compound  symmetry  theory  net magnetic moment μ [Bohr magnetons per atom]
KPaF6  Cmme  DFT (r2SCAN)  0.00
CoAuO2  P63/mmc  r2SCAN+rVV10  0.00
Al5O6(BO3)  Cmc21  DFT (r2SCAN)  0.00
BaLaSnS  Cmcm  DFT (r2SCAN)  0.00
NaCuO2  C2/m  DFT (PBEsol)  0.00
Sc3Ni5  Cmmm  DFT (r2SCAN)  0.00
W12ZnC11  P-6m2  DFT (r2SCAN)  0.00
Zr3N4  P63/m  DFT (r2SCAN)  0.00
Na3AsS4  R3c  DFT (r2SCAN)  0.00
HgInAsSe  P-4m2  DFT (PBE)  0.00
HfSiSe  P4/nmm  DFT (PBE)  0.00
BaMgZnCl6  Pc  r2SCAN+rVV10  0.00